Compound, Space group, Theory, ε_1 at 633 nm, Imaginary permittivity ε″ at 633 nm
Ba₄SrGa₅Sn, "P6̄m2, no. 187", r²SCAN, 5.4, 22